Relaxed structures from a DFT study of B on C's site next to Sc on Si's site in SiC (P63mc)

They can include metastable forms and reference structures, such as a clean host or a free molecule. Learned potentials proposed many of the starting structures, and made any amorphous part.

A periodic cell (BC199ScSi199, charge -1, net moment 1 μB), relaxed in DD-r2SCAN (15.1% exact exchange):
400
Lattice="15.3472 0 0 -7.6736 13.291 0 0 0 20.0951" pbc="T T T"
Si -0.001 0.001 -0.001
Si 6.138 0.001 -0.001
Si 9.208 0.001 -0.001
Si -1.534 2.66 -0.001
Si 1.533 2.66 -0.001
Si 4.603 2.66 -0.001
Si 10.743 2.66 -0.001
Si -3.069 5.318 0
Si -0.001 5.318 0
Si 3.068 5.318 0
Si -4.604 7.975 -0.001
Si -1.535 7.975 0
Si 1.534 7.975 0
Si 4.603 7.975 -0.001
Si -6.139 10.633 -0.002
Si -3.07 10.632 -0.002
Si -0.001 10.632 0
Si 3.069 10.632 -0.002
Si 6.138 10.633 -0.002
C -0.001 0.001 1.881
C 3.066 0.001 1.877
C 6.137 0.002 1.88
C 9.209 0.002 1.88
C 12.28 0.001 1.877
C -1.534 2.66 1.882
C 1.533 2.66 1.882
C 4.602 2.66 1.881
C 7.673 2.661 1.879
C 10.744 2.66 1.881
C -3.069 5.319 1.883
C -0.001 5.318 1.884
C 3.067 5.319 1.883
C 6.137 5.319 1.88
C 9.209 5.319 1.88
C -4.604 7.976 1.881
C -1.535 7.976 1.884
C 1.534 7.976 1.884
C 4.602 7.976 1.881
C 7.673 7.977 1.879
C -6.14 10.634 1.881
C -3.07 10.632 1.879
C -0.001 10.633 1.882
C 3.069 10.632 1.879
C 6.139 10.634 1.881
Si -0.001 1.773 2.511
Si 3.067 1.772 2.508
Si 6.139 1.776 2.509
Si 9.207 1.776 2.509
Si 12.279 1.772 2.508
Si -1.535 4.432 2.513
Si 1.534 4.432 2.513
Si 4.602 4.433 2.51
Si 7.673 4.434 2.508
Si 10.744 4.433 2.51
Si -3.07 7.09 2.513
Si -0.001 7.09 2.514
Si 3.069 7.09 2.513
Si 6.138 7.092 2.508
Si 9.208 7.092 2.508
Si -4.605 9.748 2.51
Si -1.535 9.749 2.513
Si 1.534 9.749 2.513
Si 4.604 9.748 2.51
Si 7.673 9.748 2.51
Si -6.14 12.406 2.51
Si -3.075 12.404 2.503
Si -0.001 12.406 2.507
Si 3.073 12.404 2.503
Si 6.139 12.406 2.51
C -0.001 1.772 4.399
C 3.064 1.771 4.393
C 6.139 1.778 4.396
C 9.208 1.778 4.396
C 12.282 1.771 4.393
C -1.535 4.432 4.402
C 1.534 4.432 4.402
C 4.602 4.434 4.397
C 7.673 4.44 4.392
C 10.744 4.434 4.397
C -3.069 7.092 4.402
C -0.001 7.092 4.403
C 3.068 7.092 4.402
C 6.138 7.097 4.393
C 9.208 7.097 4.393
C -4.606 9.749 4.398
C 4.605 9.749 4.398
C 7.673 9.749 4.399
C -1.535 9.751 4.402
C 1.534 9.751 4.402
C -6.142 12.405 4.398
C -3.08 12.403 4.384
C -0.001 12.408 4.392
C 3.079 12.403 4.384
C 6.141 12.405 4.398
Si -0.001 0 5.022
Si 3.066 0 5.019
Si 12.281 0 5.019
Si -1.534 2.658 5.022
Si 1.533 2.658 5.022
Si 4.598 2.657 5.015
Si 7.673 2.672 5.024
Si 10.749 2.657 5.015
Si -3.07 5.319 5.025
Si -0.001 5.319 5.025
Si 3.069 5.319 5.025
Si 6.137 5.326 5.014
Si 9.209 5.326 5.014
Si -4.605 7.979 5.022
Si -1.535 7.979 5.026
Si 1.534 7.979 5.026
Si 4.604 7.979 5.022
Si 7.673 7.978 5.021
Si -6.14 10.634 5.022
Si -3.073 10.636 5.021
Si -0.001 10.64 5.026
Si 3.072 10.636 5.021
Si 6.139 10.634 5.022
Si -1.548 13.289 4.999
Si 1.547 13.289 4.999
C -0.001 -0.001 6.904
C 3.062 -0.001 6.902
C 12.284 -0.001 6.902
C -1.531 2.658 6.904
C 1.53 2.658 6.904
C 4.587 2.655 6.886
C 7.673 2.69 6.913
C 10.759 2.655 6.886
C -3.069 5.32 6.908
C -0.001 5.32 6.908
C 3.067 5.32 6.908
C 6.134 5.336 6.885
C 9.212 5.336 6.885
C -4.604 7.982 6.903
C -1.535 7.981 6.908
C 1.534 7.981 6.908
C 4.602 7.982 6.903
C 7.673 7.979 6.903
C -6.141 10.634 6.905
C -3.073 10.636 6.903
C -0.001 10.644 6.912
C 3.072 10.636 6.903
C 6.14 10.634 6.905
C -1.562 13.286 6.859
C 1.561 13.286 6.859
Si 7.673 0.872 7.437
Si 1.531 0.887 7.535
Si 4.599 0.887 7.53
Si 10.748 0.887 7.53
Si 13.815 0.887 7.535
Si -0.001 3.546 7.536
Si 3.062 3.545 7.538
Si 12.284 3.545 7.538
Si 6.095 3.572 7.524
Si 9.251 3.572 7.524
Si -1.535 6.208 7.538
Si 1.534 6.208 7.538
Si 4.603 6.212 7.538
Si 7.673 6.203 7.529
Si 10.743 6.212 7.538
Si -3.072 8.867 7.536
Si -0.001 8.87 7.539
Si 3.071 8.867 7.536
Si 6.139 8.862 7.535
Si 9.207 8.862 7.535
Si -4.608 11.521 7.535
Si -1.542 11.531 7.537
Si 1.541 11.531 7.537
Si 4.606 11.521 7.535
Si 7.673 11.519 7.535
B 7.673 0.55 9.318
C 5.946 3.647 9.346
C 9.4 3.647 9.346
C 1.519 0.886 9.426
C 4.554 0.89 9.425
C 10.793 0.89 9.425
C 13.827 0.886 9.426
C -0.001 3.549 9.426
C 3.022 3.548 9.427
C 12.324 3.548 9.427
C -1.53 6.211 9.426
C 1.529 6.211 9.426
C 4.586 6.236 9.427
C 7.673 6.198 9.42
C 10.76 6.236 9.427
C -3.073 8.86 9.426
C -0.001 8.868 9.428
C 3.072 8.86 9.426
C 6.14 8.861 9.426
C 9.206 8.861 9.426
C -4.615 11.517 9.427
C -1.568 11.487 9.43
C 1.567 11.487 9.43
C 4.614 11.517 9.427
C 7.673 11.518 9.426
Sc 7.673 2.598 9.936
Si 3.045 0 10.049
Si 12.301 0 10.049
Si -1.518 2.66 10.049
Si 1.517 2.66 10.049
Si 4.563 2.676 10.036
Si 10.783 2.676 10.036
Si -3.064 5.322 10.043
Si -0.001 5.32 10.046
Si 3.063 5.322 10.043
Si 6.112 5.325 10.035
Si 9.234 5.325 10.035
Si -4.601 7.983 10.048
Si -1.535 7.981 10.046
Si 1.534 7.981 10.046
Si 4.6 7.983 10.048
Si 7.673 7.967 10.044
Si -0.001 10.644 10.046
Si 6.143 10.63 10.048
Si 9.203 10.63 10.048
Si 7.673 13.288 10.048
Si -3.087 10.619 10.051
Si 3.085 10.619 10.051
Si -1.628 13.256 10.096
Si 1.627 13.256 10.096
C -1.531 2.656 11.935
C 1.53 2.656 11.935
C 4.598 2.656 11.933
C 10.748 2.656 11.933
C -3.069 5.317 11.931
C -0.001 5.318 11.931
C 3.067 5.317 11.931
C 6.138 5.312 11.929
C 9.208 5.312 11.929
C -1.536 7.977 11.932
C 1.534 7.977 11.932
C 4.605 7.975 11.934
C 7.673 7.97 11.931
C 10.741 7.975 11.934
C -3.079 10.629 11.939
C -0.001 10.638 11.933
C 3.077 10.629 11.939
C 6.141 10.63 11.934
C 9.205 10.63 11.934
C -4.613 13.287 11.938
C 4.612 13.287 11.938
C 7.673 13.288 11.935
C -1.564 13.28 11.975
C 1.563 13.28 11.975
C 7.673 2.643 12.086
Si -0.001 1.77 12.563
Si 3.068 1.772 12.561
Si 6.139 1.773 12.587
Si 9.207 1.773 12.587
Si 12.278 1.772 12.561
Si -1.535 4.43 12.558
Si 1.534 4.43 12.558
Si 4.605 4.427 12.557
Si 7.673 4.412 12.571
Si 10.741 4.427 12.557
Si -3.071 7.088 12.558
Si -0.001 7.09 12.557
Si 3.07 7.088 12.558
Si 6.139 7.08 12.557
Si 9.207 7.08 12.557
Si -4.608 9.742 12.564
Si 4.607 9.742 12.564
Si 7.673 9.74 12.56
Si -1.537 9.75 12.559
Si 1.536 9.75 12.559
Si -6.143 12.402 12.563
Si -3.084 12.398 12.582
Si -0.001 12.411 12.564
Si 3.083 12.398 12.582
Si 6.142 12.402 12.563
C -0.001 7.089 14.45
C -0.001 1.77 14.454
C 3.065 1.77 14.455
C 6.121 1.763 14.481
C 9.225 1.763 14.481
C 12.281 1.77 14.455
C -1.535 4.43 14.45
C 1.534 4.43 14.45
C 4.604 4.428 14.453
C 7.673 4.444 14.47
C 10.742 4.428 14.453
C -3.07 7.088 14.45
C 3.069 7.088 14.45
C 6.138 7.088 14.451
C 9.209 7.088 14.451
C -4.607 9.744 14.455
C -1.536 9.748 14.452
C 1.535 9.748 14.452
C 4.606 9.744 14.455
C 7.673 9.744 14.452
C -6.142 12.402 14.455
C -3.08 12.397 14.469
C -0.001 12.407 14.459
C 3.079 12.397 14.468
C 6.141 12.402 14.455
Si -1.535 2.657 15.071
Si 1.533 2.657 15.071
Si 4.599 2.656 15.08
Si 7.673 2.657 15.063
Si 10.747 2.656 15.08
Si -0.001 5.316 15.069
Si 3.07 5.315 15.069
Si 6.139 5.317 15.075
Si 9.207 5.317 15.075
Si 12.276 5.315 15.069
Si -1.536 7.975 15.069
Si 1.534 7.975 15.069
Si 4.605 7.972 15.07
Si 7.673 7.971 15.069
Si 10.741 7.972 15.07
Si -3.073 10.629 15.077
Si -0.001 10.635 15.072
Si 3.072 10.629 15.077
Si 6.14 10.63 15.072
Si 9.206 10.63 15.072
Si -4.609 13.29 15.077
Si -1.541 13.288 15.081
Si 1.54 13.288 15.081
Si 4.608 13.29 15.077
Si 7.673 13.289 15.073
C -0.001 0 16.958
C 3.066 0 16.961
C 12.28 0 16.961
C -1.534 2.659 16.957
C 1.533 2.659 16.957
C 4.599 2.66 16.964
C 7.673 2.658 16.957
C 10.747 2.66 16.964
C -3.069 5.317 16.956
C -0.001 5.317 16.955
C 3.068 5.317 16.956
C 6.136 5.317 16.961
C 9.211 5.317 16.961
C -4.604 7.973 16.956
C -1.535 7.974 16.955
C 1.534 7.974 16.955
C 4.603 7.973 16.956
C 7.673 7.973 16.955
C -3.07 10.63 16.96
C -0.001 10.631 16.958
C 3.069 10.63 16.96
C 6.139 10.632 16.957
C 9.207 10.632 16.957
C -1.536 13.287 16.965
C 1.535 13.287 16.965
Si 1.533 0.887 17.585
Si 4.603 0.886 17.586
Si 7.673 0.886 17.585
Si 10.743 0.886 17.586
Si 13.813 0.887 17.585
Si -0.001 3.545 17.583
Si 3.067 3.546 17.586
Si 6.139 3.543 17.584
Si 9.207 3.543 17.584
Si 12.279 3.546 17.586
Si -1.535 6.203 17.583
Si 1.534 6.203 17.583
Si 4.603 6.202 17.585
Si 7.673 6.201 17.584
Si 10.743 6.202 17.585
Si -3.07 8.859 17.584
Si -0.001 8.86 17.583
Si 3.069 8.859 17.584
Si 6.138 8.859 17.583
Si 9.208 8.859 17.583
Si -4.605 11.518 17.584
Si -1.535 11.517 17.587
Si 1.534 11.517 17.587
Si 4.604 11.518 17.584
Si 7.673 11.518 17.584
C 1.533 0.888 19.474
C 4.603 0.887 19.475
C 7.673 0.887 19.475
C 10.744 0.887 19.475
C 13.813 0.888 19.474
C -0.001 3.546 19.473
C 3.067 3.546 19.476
C 6.138 3.545 19.474
C 9.208 3.545 19.474
C 12.279 3.546 19.476
C -1.535 6.203 19.474
C 1.533 6.203 19.474
C 4.602 6.203 19.474
C 7.673 6.203 19.474
C 10.744 6.203 19.474
C -3.069 8.859 19.473
C -0.001 8.86 19.474
C 3.068 8.859 19.473
C 6.138 8.861 19.473
C 9.208 8.861 19.473
C -4.605 11.519 19.474
C -1.535 11.518 19.476
C 1.534 11.518 19.476
C 4.604 11.519 19.474
C 7.673 11.519 19.474
Si 3.067 0.001 20.092
Si 12.279 0.001 20.092
Si 7.673 2.659 20.093
Si 6.138 5.317 20.093
Si 9.208 5.317 20.093
Si 7.673 7.975 20.092

A periodic cell (BC199ScSi199, charge -2), relaxed in DD-r2SCAN (15.1% exact exchange):
400
Lattice="15.3472 0 0 -7.6736 13.291 0 0 0 20.0951" pbc="T T T"
Si -1.535 2.66 -0.001
Si 1.534 2.66 -0.001
Si -3.069 5.317 0
Si 0 5.317 -0.001
Si 3.068 5.317 0
Si -4.604 7.975 -0.001
Si -1.535 7.975 -0.001
Si 1.534 7.975 -0.001
Si 4.603 7.975 -0.001
Si -3.069 10.632 -0.001
Si -0.001 10.632 0
Si 3.068 10.632 -0.001
C 0 0 1.881
C 3.067 -0.001 1.879
C 6.138 0.001 1.883
C 9.208 0.001 1.883
C 12.279 0 1.879
C -1.534 2.659 1.882
C 1.533 2.659 1.881
C 4.604 2.658 1.883
C 7.673 2.659 1.882
C 10.742 2.658 1.883
C -3.069 5.317 1.884
C 0 5.317 1.884
C 3.068 5.317 1.884
C 6.139 5.317 1.883
C 9.207 5.317 1.883
C -4.604 7.976 1.882
C -1.535 7.975 1.884
C 1.534 7.975 1.884
C 4.603 7.976 1.882
C 7.673 7.977 1.879
C -6.14 10.633 1.881
C -3.07 10.632 1.882
C 0 10.632 1.884
C 3.069 10.632 1.882
C 6.139 10.633 1.881
Si 0 1.772 2.511
Si 3.068 1.771 2.509
Si 6.141 1.774 2.517
Si 9.205 1.774 2.517
Si 12.278 1.771 2.509
Si -1.535 4.431 2.513
Si 1.534 4.431 2.513
Si 4.603 4.431 2.512
Si 7.673 4.427 2.517
Si 10.743 4.431 2.512
Si -3.07 7.089 2.514
Si -0.001 7.089 2.514
Si 3.069 7.089 2.514
Si 6.139 7.09 2.509
Si 9.207 7.09 2.509
Si -4.605 9.747 2.511
Si -1.535 9.747 2.514
Si 1.534 9.747 2.514
Si 4.604 9.747 2.511
Si 7.673 9.747 2.511
Si -6.14 12.405 2.511
Si -3.071 12.405 2.509
Si 0 12.405 2.512
Si 3.07 12.405 2.509
Si 6.139 12.405 2.511
C -0.001 1.771 4.398
C 3.064 1.769 4.393
C 6.141 1.774 4.406
C 9.206 1.774 4.406
C 12.282 1.769 4.393
C -1.535 4.43 4.402
C 1.534 4.43 4.402
C 4.603 4.431 4.397
C 7.673 4.428 4.406
C 10.744 4.431 4.397
C -3.07 7.089 4.402
C 0 7.089 4.403
C 3.069 7.089 4.402
C 6.139 7.095 4.393
C 9.207 7.095 4.393
C -4.606 9.748 4.398
C -1.536 9.747 4.402
C 1.535 9.747 4.402
C 4.605 9.748 4.398
C 7.673 9.749 4.399
C -6.141 12.405 4.399
C -3.075 12.403 4.393
C 0 12.404 4.397
C 3.074 12.403 4.393
C 6.14 12.405 4.399
Si -0.001 0 5.024
Si 3.068 0 5.023
Si 12.279 0 5.023
Si -1.534 2.657 5.023
Si 1.534 2.656 5.023
Si 4.598 2.655 5.018
Si 10.749 2.655 5.018
Si 0 5.316 5.026
Si 3.071 5.316 5.027
Si 6.138 5.324 5.018
Si 9.208 5.324 5.018
Si 12.276 5.316 5.027
Si -4.606 7.977 5.023
Si -1.536 7.975 5.026
Si 1.535 7.975 5.026
Si 4.605 7.977 5.023
Si 7.673 7.976 5.023
Si -6.14 10.633 5.024
Si -3.072 10.634 5.023
Si 0 10.635 5.027
Si 3.071 10.634 5.023
Si 6.139 10.633 5.024
Si -1.541 13.288 5.018
Si 1.54 13.288 5.018
Si 7.673 2.659 5.059
C 0 -0.001 6.906
C -1.531 2.656 6.902
C 1.53 2.656 6.902
C 4.585 2.651 6.883
C 10.761 2.651 6.883
C -3.07 5.317 6.908
C -0.001 5.316 6.907
C 3.069 5.317 6.908
C 6.135 5.337 6.883
C 9.211 5.337 6.883
C -4.604 7.98 6.902
C -1.536 7.975 6.907
C 1.535 7.975 6.907
C 4.603 7.98 6.902
C 7.673 7.979 6.904
C -6.14 10.634 6.906
C -3.074 10.63 6.902
C 0 10.633 6.908
C 3.073 10.63 6.902
C 6.139 10.634 6.906
C -4.608 13.29 6.904
C -1.551 13.279 6.883
C 1.55 13.279 6.883
C 4.607 13.29 6.904
C 7.673 2.659 6.963
Si 7.673 0.825 7.533
Si 1.534 0.886 7.538
Si 4.605 0.887 7.535
Si 10.741 0.887 7.535
Si 13.812 0.886 7.538
Si -0.001 3.542 7.538
Si 3.063 3.541 7.542
Si 12.284 3.541 7.543
Si 6.085 3.576 7.533
Si 9.261 3.576 7.533
Si -1.536 6.203 7.539
Si 1.535 6.202 7.539
Si 4.603 6.21 7.542
Si 7.673 6.201 7.535
Si 10.743 6.21 7.542
Si -3.072 8.862 7.538
Si 0 8.862 7.539
Si 3.071 8.862 7.538
Si 6.139 8.862 7.538
Si 9.208 8.861 7.538
Si -4.605 11.519 7.538
Si -1.541 11.515 7.542
Si 1.54 11.516 7.542
Si 4.604 11.519 7.538
Si 7.673 11.519 7.537
C 7.673 0.618 9.336
C 5.906 3.679 9.337
C 9.441 3.679 9.336
C 1.531 0.884 9.427
C 4.605 0.887 9.423
C 10.741 0.887 9.423
C 13.815 0.884 9.427
C -0.001 3.545 9.424
C 3.017 3.543 9.426
C 12.329 3.543 9.427
C -1.53 6.206 9.426
C 1.529 6.206 9.426
C 4.579 6.248 9.426
C 7.673 6.202 9.423
C 10.767 6.248 9.426
C -3.069 8.861 9.424
C -0.001 8.855 9.426
C 3.068 8.861 9.424
C 6.139 8.865 9.427
C 9.207 8.865 9.427
C -4.608 11.517 9.427
C -1.562 11.475 9.426
C 1.561 11.475 9.426
C 4.607 11.518 9.427
C 7.673 11.519 9.427
Sc 7.673 2.659 9.873
Si -0.001 -0.001 10.049
Si 3.073 0.003 10.048
Si 12.273 0.003 10.048
Si 4.568 2.679 10.046
Si 10.779 2.679 10.046
Si -3.066 5.319 10.045
Si -0.001 5.317 10.046
Si 3.065 5.319 10.045
Si 6.102 5.338 10.046
Si 9.244 5.338 10.046
Si -1.536 7.975 10.046
Si 1.534 7.975 10.046
Si 7.673 7.97 10.048
Si -6.141 10.634 10.049
Si -0.001 10.629 10.045
Si 6.14 10.634 10.049
Si -1.535 13.25 10.046
Si 1.534 13.25 10.046
Si -1.519 2.659 10.051
Si 1.517 2.659 10.051
Si -4.596 7.989 10.051
Si 4.595 7.99 10.051
Si -3.078 10.619 10.051
Si 3.077 10.619 10.051
C -0.001 -0.001 11.934
C -1.521 2.656 11.936
C 1.52 2.656 11.935
C 4.559 2.658 11.933
C 10.787 2.658 11.933
C -3.067 5.319 11.932
C -0.001 5.317 11.931
C 3.065 5.319 11.932
C 6.117 5.356 11.933
C 9.229 5.355 11.933
C -4.6 7.989 11.936
C -1.535 7.975 11.931
C 1.534 7.975 11.931
C 4.599 7.989 11.936
C 7.673 7.981 11.934
C -6.141 10.634 11.934
C -3.08 10.622 11.936
C -0.001 10.629 11.932
C 3.078 10.623 11.936
C 6.14 10.634 11.934
C -4.61 13.288 11.934
C -1.558 13.254 11.933
C 1.557 13.254 11.933
C 4.609 13.288 11.934
B 7.673 2.659 12.037
Si -0.001 1.772 12.564
Si 3.058 1.776 12.559
Si 6.119 1.762 12.552
Si 9.227 1.762 12.552
Si 12.288 1.776 12.559
Si -1.536 4.429 12.557
Si 1.535 4.429 12.556
Si 4.611 4.426 12.555
Si 10.735 4.426 12.555
Si 7.673 4.453 12.552
Si -3.072 7.089 12.556
Si -0.001 7.089 12.556
Si 3.07 7.089 12.557
Si 6.13 7.096 12.559
Si 9.216 7.096 12.559
Si -4.605 9.747 12.563
Si -1.536 9.749 12.557
Si 1.535 9.749 12.557
Si 4.604 9.747 12.563
Si 7.673 9.747 12.559
Si -6.139 12.405 12.559
Si -3.072 12.394 12.559
Si -0.001 12.414 12.555
Si 3.071 12.395 12.559
Si 6.138 12.405 12.559
C -0.001 7.089 14.45
C -0.001 1.771 14.456
C 3.059 1.77 14.454
C 6.103 1.752 14.476
C 9.244 1.752 14.476
C 12.287 1.77 14.455
C -1.535 4.431 14.451
C 1.534 4.431 14.451
C 4.606 4.429 14.454
C 10.74 4.429 14.454
C 7.673 4.472 14.476
C -3.07 7.089 14.451
C 3.069 7.089 14.451
C 6.135 7.099 14.455
C 9.211 7.099 14.455
C -4.606 9.748 14.456
C -1.536 9.747 14.451
C 1.534 9.747 14.451
C 4.605 9.748 14.456
C 7.673 9.749 14.452
C -6.141 12.404 14.452
C -3.077 12.398 14.455
C -0.001 12.408 14.454
C 3.076 12.398 14.454
C 6.14 12.404 14.452
Si 7.673 2.659 15.003
Si -0.001 0 15.07
Si 3.069 0 15.069
Si 6.13 0.002 15.074
Si 9.216 0.002 15.074
Si 12.277 0 15.069
Si -1.535 2.658 15.071
Si 1.534 2.657 15.07
Si 4.601 2.651 15.074
Si 10.745 2.651 15.074
Si -0.001 5.316 15.067
Si 3.075 5.314 15.067
Si 6.144 5.323 15.074
Si 9.202 5.323 15.074
Si 12.272 5.314 15.067
Si -4.606 7.976 15.071
Si -1.536 7.975 15.067
Si 1.535 7.975 15.067
Si 4.604 7.976 15.07
Si 7.673 7.975 15.069
Si -6.14 10.634 15.07
Si -3.071 10.633 15.07
Si -0.001 10.64 15.067
Si 3.07 10.633 15.071
Si 6.139 10.634 15.07
C 7.673 2.659 16.935
C -0.001 0 16.957
C 3.069 0 16.957
C 12.278 0 16.957
C -1.534 2.66 16.959
C 1.533 2.66 16.958
C 4.598 2.662 16.964
C 10.748 2.662 16.964
C -3.068 5.318 16.957
C -0.001 5.317 16.955
C 3.067 5.318 16.957
C 6.133 5.32 16.964
C 9.213 5.32 16.964
C -4.603 7.975 16.959
C -1.535 7.975 16.955
C 1.534 7.975 16.955
C 4.602 7.975 16.959
C 7.673 7.975 16.957
C -6.14 10.633 16.957
C -3.069 10.632 16.959
C -0.001 10.631 16.957
C 3.068 10.632 16.959
C 6.138 10.633 16.957
C -1.536 13.285 16.964
C 1.534 13.285 16.964
Si 1.535 0.887 17.582
Si 4.606 0.888 17.582
Si 7.673 0.892 17.573
Si 10.74 0.888 17.582
Si 13.811 0.887 17.582
Si -0.001 3.545 17.583
Si 3.07 3.546 17.585
Si 6.143 3.542 17.573
Si 9.203 3.542 17.573
Si 12.276 3.546 17.586
Si -1.536 6.203 17.581
Si 1.534 6.203 17.581
Si 4.603 6.202 17.585
Si 7.673 6.2 17.582
Si 10.743 6.201 17.585
Si -3.069 8.861 17.583
Si -0.001 8.861 17.581
Si 3.068 8.861 17.583
Si 6.138 8.86 17.582
Si 9.208 8.86 17.582
Si -4.604 11.519 17.582
Si -1.534 11.519 17.585
Si 1.533 11.519 17.585
Si 4.603 11.519 17.582
Si 7.673 11.519 17.582
C 1.534 0.887 19.473
C 4.603 0.886 19.475
C 7.673 0.888 19.472
C 10.743 0.886 19.475
C 13.812 0.887 19.473
C 0 3.546 19.474
C 3.068 3.546 19.477
C 6.139 3.544 19.472
C 9.207 3.544 19.472
C 12.279 3.546 19.477
C -1.535 6.203 19.474
C 1.534 6.203 19.474
C 4.602 6.203 19.477
C 7.673 6.204 19.475
C 10.744 6.203 19.477
C -3.069 8.86 19.474
C -0.001 8.86 19.474
C 3.068 8.86 19.474
C 6.138 8.861 19.473
C 9.209 8.861 19.473
C -4.604 11.519 19.473
C -1.535 11.517 19.477
C 1.534 11.517 19.477
C 4.603 11.519 19.473
C 7.673 11.519 19.474
Si 0 0.001 20.093
Si 3.069 0.001 20.092
Si 6.14 0.002 20.093
Si 9.206 0.002 20.093
Si 12.277 0.001 20.092
Si 4.606 2.659 20.093
Si 7.673 2.659 20.092
Si 10.741 2.659 20.093
Si 6.139 5.315 20.093
Si 9.207 5.315 20.093
Si 7.673 7.975 20.092
Si -6.139 10.633 20.093
Si 6.138 10.633 20.093
